DFT results

Q: What does PBEsol ΔSCF on r2SCAN+rVV10 geometries give for an N atom (bonded to 2 C) of intact adsorbed 1,2,4-triazole on clean TiN(100) (θ = 0.86 nm⁻²) (remark: not checked against measurements; a charge-transfer final state, so the main line may lie higher)?
A: The core-level N 1s binding-energy shift (relative to N bonded to 2 C in gaseous triazole, after adding the adsorbate-free surface's work function) is -2.45 eV.

Q: What does HSE06 ΔSCF on r2SCAN geometries give for Pt_Ga in indium gallium zinc oxide (InGaZnO4) (P2/m) (Ga and Zn ordered in rows, charge +1, atom: Ga with 5 O at 1.89 to 2.19 Å, 3.2 Å from the defect) (remark: such values missed their lab check, which had only other elements)?
A: The core-level Ga 2p binding-energy shift (relative to the perfect crystal) is 0.67 eV.

Task: estimate the DD-r2SCAN result for P_N in β-Si3N4 (N site in a shell of 3 Si, mean radius 1.74 Å, charge states +1 and 0 with net moments of 1 μB and 0 μB respectively, the +1 state being metastable) (remark: one charge is never the lowest (negative U)).
Answer: transition level above valence band (+1/0) 1.41 eV and transition level below conduction band (+1/0) 5.54 eV

Q: What does GGA-PBEsol give for the band of the Si-O stretch of O bonded to Hf and Si (mixed with the Hf-O stretch of O bonded to Hf and Si; one mode per cell) at the reacting site before the step O-HfCl3* + H2S → O-HfCl2(SH)* + HCl (earlier: HfCl4 binds at O-H and loses Cl as HCl) on hydroxylated α-cristobalite SiO2(101) (single silanols, 4.9 OH/nm²) (1.6 nm² per periodic cell) (remark: such values missed their lab check in r2SCAN+rVV10)?
A: The harmonic wavenumber is 1008 cm-1.

Q: What does rev-vdW-DF2//r2SCAN+rVV10 give for the etch step (*Si)3Si(NH2) + H2O(g) → (*Si)2Si(NH2)(OH) + *SiH (H2O breaking the Si-Si back bond) on H-terminated Si(111) (one H per surface Si atom) (A_cell = 1.15 nm²) (remark: not checked against measurements)?
A: The adsorption energy before reaction (negative if bound) is -0.27 eV and the reaction energy (from the separated reactants to the product) is 0.06 eV.

Q: What does ωB97M-V/SMD//B3LYP-D4 give for the fourth intermediate in the aqueous cleavage of the Si-O bond of SiF3-OSiF3 (a cluster model of SiO2) by HF2⁻ (3 further explicit waters, etchant at 1 mol/L, associative path; at this point: adduct)?
A: The Si-O Wiberg bond order (bond to the leaving group) is 0.49, the intrinsic atomic orbital charge on the central Si is 2.00 e and the intrinsic atomic orbital charge on the leaving O is -1.04 e.

Q: What does r2SCAN+rVV10 give for an isolated slab with 8 metal-atom layers built from bulk P21/c HfO2 in the (110) orientation (after adsorption of 2 H2O per 38 Å² on each of the two surfaces) (remark: not checked against measurements)?
A: The spacing between cation layers 1 and 2 (counted from the surface, mean of both faces) is 1.410 Å, the spacing between cation layers 2 and 3 (counted from the surface, mean of both faces) is 2.153 Å, the spacing between cation layers 3 and 4 (counted from the surface, mean of both faces) is 1.479 Å and the spacing between cation layers 4 and 5 (counted from the surface, mean of both faces) is 2.122 Å.

Task: estimate the RPBE on rescaled r2SCAN geometries result for a free-standing 1.07 nm thick (001) film of TiSi2 (Fddd) (with a the shortest axis and c the longest, 5 atomic layers, with 5.1 F atoms/nm² adsorbed in an ordered layer on the top face, 300 K, current along [100]) (remark: not checked against measurements).
Answer: ballistic conductance per width 5.39 G₀/nm, ballistic conductance per cross-sectional area 0.388 ×10¹⁵ S/m², ratio to the bulk's ballistic conductance per area 0.587 and ratio to the bulk's conductivity (at the same constant relaxation time) 0.390

Task: estimate the r2SCAN meta-GGA result for Li on Ga's site next to interstitial F in wurtzite GaN (P63mc) (in its lowest form at each charge) (remark: not checked against measurements).
Answer: lowest principal value of the elastic dipole (positive if it expands the crystal) (charge -1, Fermi level at the valence band top) 5.9 eV, middle principal value of the elastic dipole (positive if it expands the crystal) (charge -1, Fermi level at the valence band top) 7.7 eV and highest principal value of the elastic dipole (positive if it expands the crystal) (charge -1, Fermi level at the valence band top) 18.5 eV

Q: What does RPBE ΔSCF on r2SCAN+rVV10 geometries give for an Al atom (bonded to 4 C; one of 2 alike) of gaseous trimethylaluminium dimer (Al2Me6) (isolated molecule) (remark: its lab check passed, but lacked some of these elements; its calibration, in a metal, may not carry over)?
A: The core-level Al 2p3/2 binding energy (from the vacuum level, calibrated to one measured line) is 78.87 eV.

Q: What does RPBE on rescaled rev-vdW-DF2 geometries give for Cu(100) with one top-layer Cu atom replaced by B (remark: the same calculation in rev-vdW-DF2 missed its lab check on pure metals)?
A: The substitution energy (B taken from gaseous BH3 minus 3/2 H2, Cu returned to solid Cu) is 0.41 eV and the segregation energy (from the like site 5.4 Å deep, negative if this site is favored) is -0.65 eV.

Task: estimate the r2SCAN meta-GGA result for an O atom (bonded to 1 In, 1 Ga and 1 Zn; 2.66 Å from the defect) at interstitial H (charge +1; as a hydroxyl; nearest metals Ga at 2.4 Å, In at 2.6 Å, In at 2.6 Å, Zn at 2.7 Å and Zn at 2.9 Å) in amorphous In-Ga-Zn oxide (In:Ga:Zn = 1:3:6) (remark: such values missed their lab check; a learned potential made the glass).
Answer: quadrupole coupling C_Q of ¹⁷O 5.04 MHz and field-gradient asymmetry η 0.77